Simulation summary

Task: estimate the r2SCAN, with a whole hole result for AgAuTeS3 (P2_1/m) (element: S, hole: whole).
Answer: first-inflection energy of the sulfur K absorption edge with a full 1s core hole 2469.9 eV, position of the first S K-edge XANES peak (full core hole) 2470.6 eV, σ_abs at the first S K-edge XAS peak (FCH) 0.191 Mb and position of the most intense feature in the sulfur K-edge spectrum calculated with a full 1s hole 2470.6 eV